| crystal | symmetry | case | experiment | method | remark | result |
|---|---|---|---|---|---|---|
| Ga | Cmce | (001) surface, 7.0 Å film | Ga (Cmce): work function = 4.12 eV (photoelectric) | PBE | - | work function 4.12 eV |
| rock-salt ScS | Fm-3m | (001) surface, 12.9 Å film | - | PBE | doubtful: it includes the strain energy of another functional's geometry | surface energy σ 0.39 J/m2 |
| In3PSb2 | P3m1 | - | - | PBE | - | formation energy from the elements -0.11 eV per atom |
| (111)-oriented L12 Ni3Fe surface | Pm-3m | 8.2 Å thick film | - | PBE | doubtful | near-Fermi-level density of states (DOS, window half-width ≈ 0.2 eV) 0.857 states/eV per atom; spin polarization near the Fermi level -68.54 % |
| CsCl-type GdCd | Pm-3m | (110) surface, 5.3 Å film | - | PBEsol | - | calculated E_g 0.00 eV |
| HgZn2S2Se | P3m1 | P incorporated on the Se sublattice (next to 4 Hg), sublattice concentration 1/6 | - | MACE-MPA-0+D3(BJ) (machine-learned potential) | - | substitution energy E_sub 0.74 eV |
| vulcanite (CuTe) | Pmmn | sheet, 4 layers | - | PBE+D3(BJ) | - | average nearest-neighbor distance 2.597 Å; thickness t measured between outermost atomic centres 24.45 Å; mean layer spacing 6.838 Å |
| Pt3In2 | P63/mmc | (0001) surface, 6.9 Å film | - | PBE | - | work function 4.77 eV |
| CdCN2 (cadmium carbodiimide) | C2/m | - | - | PBEsol | - | average high-frequency dielectric constant 4.564; long-wavelength refractive index n_∞ averaged over polarisation directions 2.136 |
| (010)-oriented InGaAl2Sb4 surface | Cm | 11.0 Å thick film | - | LAK | - | VBM depth below vacuum 4.82 eV |
| ordered Cd0.25Hg0.75Te | P-43m | - | - | PBE | - | volumetric mass density 6.920 g/cm³; average nearest-neighbor distance 2.875 Å; lattice parameter a 6.648 Å; mean nearest-neighbour (NN) distance of cadmium for a coordination number of 4 2.872 Å; mean nearest-neighbour (NN) distance of mercury for a coordination number of 4 2.881 Å |
| LaNiSi2 | Cmcm | - | - | r²SCAN | - | near-Fermi-level density of states (DOS, window half-width ≈ 0.2 eV) 0.405 states/eV per atom |
| (001)-oriented InGaS3 surface | C2/m | 14.0 Å thick film | - | PET-MAD-S 1.6 (machine-learned potential) | - | surface energy σ 0.81 J/m2 |
| PtNi3Si4 | Pm | - | - | PBE | - | near-Fermi-level density of states (DOS, window half-width ≈ 0.4 eV) 0.302 states/eV per atom |
| InAlGa2O6 | Cm | - | - | LDA | - | calculated widest gap in the density of states around E_F 2.059 eV; calculated energy separation between the highest filled and lowest empty states 2.059 eV |
| YPaO4 | I41/amd | - | - | r2SCAN0 | - | calculated direct band gap 5.765 eV |
| (010)-oriented ordered TaW0.5Mo0.5 surface | Immm | 9.2 Å thick film | - | PBEsol | - | work function 4.81 eV |
| Mg2GeHfO6 | R3 | neutral Ge-site vacancy, relative to the pure elements, supercell of 40 atoms | - | PBEsol | - | E_f 10.93 eV |
| (111)-oriented L12 TiZn3 surface | Pm-3m | 17.8 Å thick film | - | optB86b-vdW | - | calculated E_g 0.00 eV |
| Ru2PtNi | P3m1 | - | - | LDA | - | near-Fermi-level density of states (DOS, window half-width ≈ 0.2 eV) 1.269 states/eV per atom; mean Fermi velocity ⟨v_F⟩ 3.194 10⁵ m/s |
| In3Ga3P2Sb4 | P2 | neutral P-site vacancy (site 2 of 2), relative to the pure elements, supercell of 24 atoms | - | PET-OMat-S (machine-learned potential) | - | E_f 1.69 eV |
| B2 AlNi | Pm-3m | (110) surface, 16.4 Å film | - | PBE | - | surface energy σ 1.57 J/m2 |
| ZrTa4C5 | C2/m | neutral interstitial O, 30-atom supercell | - | PBEsol | - | near-Fermi-level density of states (DOS, window half-width ≈ 0.4 eV) 0.274 states/eV per atom |
| (010)-oriented Si2GeC surface | Cm | 8.6 Å thick film | - | PBEsol | - | work function 4.62 eV |